crystal; system; functional; remark; result
monoclinic zirconia; interstitial N atom (N_{i}); DFT-HSE06; "a lower state may be missing; the guest may have taken a host atom's site; a further charge may be stable; this method missed its lab check"; lowest stable defect charge state -3 e
SiMe3Cl adsorbed on hydroxylated α-Al2O3(0001), with 15.3 bridging OH per nm²; undissociated, 0.73 molecules/nm²; r²SCAN+rVV10; -; "net atoms-in-molecules (Bader) charge on the adsorbate 0.01 e; vacuum level shift upon adsorption -0.15 eV"
low-density amorphous structure of InGaZnO4 at 5.53 grams per cubic centimetre; "O atom (bonded to 2 Ga and 1 Zn; 3.68 Å from the defect) at an O vacancy holding two H (charge +2; as one H on metal and a hydroxyl; the missing O was bonded to 2 In and 1 Zn; nearest metals In at 2.1 Å, In at 2.1 Å, Zn at 2.6 Å, Zn at 3.6 Å and Zn at 3.6 Å)"; HSE06 on r²SCAN geometries; "such values missed their lab check; a learned potential made the glass"; ¹⁷O quadrupolar coupling constant C_Q 4.94 MHz
substitutional fluorine impurity (F_O) in amorphous In-Ga-Zn-O of composition In:Ga:Zn = 1:1:2; EF at the conduction band edge, referenced to half the total energies of F2 and O2; HISS; "a learned potential made the glass; not checked against measurements; some of its traps are shallow in r2SCAN, and may ionise in a larger cell"; site-to-site standard deviation of the formation energy in charge state -1 0.78 eV
diamond-structure Si (Fd-3m) in which Te replaces 1.56% of the atoms (N_Te = 7.7×10²⁰ cm⁻³); neutral dopants arranged periodically, fixed undoped r2SCAN cell, without spin-orbit interaction; TASK on r²SCAN geometries; not checked against measurements; "rigid-band Fermi level above the CBM of the pristine host at the same electron density 0.361 eV; density of states at EF with the host bands unperturbed and EF shifted to give the same electron concentration 7.6e+21 per eV per cm³"
Ni(CO)2 adsorbate on NiSi2(111), Si-terminated; -; rev-vdW-DF2; -; "net QTAIM charge on the adsorbate -0.21 e; work-function difference between the surface with and without the adsorbate, one adsorbate per 1.15 nm² 0.26 eV; highest harmonic vibrational frequency of the adsorbate 2008 cm⁻¹"
the gas-phase dissociation AsH(CF3) → As(CF3) + H; -; B2GP-PLYP-D3(BJ)//ωB97X-D3(BJ); not checked against measurements; BDE at 0 K 2.86 eV
reaction SiClI* → SiI* + Cl* on Si-terminated ZrSi2(021) (axes c < a < b); -; harmonic transition-state theory on rev-vdW-DF2; "this method missed its lab check on barriers; the saddle is mainly another motion than the bond's breaking"; "log₁₀ of the forward rate constant kf (s⁻¹) at 200 °C 9.9; log₁₀ of the forward rate constant kf (s⁻¹) at 300 °C 10.3; log₁₀ of the forward rate constant kf (s⁻¹) at 400 °C 10.6; log10(k_rev/s⁻¹) at 300 °C, per site at unit coverages 2.9"